Calculated properties

LAK on r2SCAN geometries gives an O atom (bonded to 2 Ga and 1 Zn; 3.10 Å from the defect) at interstitial H (charge -1; as a hydroxyl; nearest metals Ga at 2.5 Å, Ga at 2.7 Å, In at 2.8 Å, Ga at 3.2 Å and Zn at 3.2 Å) in amorphous InGaZnO4 (remark: such values missed their lab check; a learned potential made the glass; it may ionize in a larger cell; metals trap two of the electrons, and in HSE06 such forms are almost never as stable as charge +1; includes a lasting rearrangement of the glass) an oxygen-17 quadrupolar coupling C_Q of 4.40 MHz.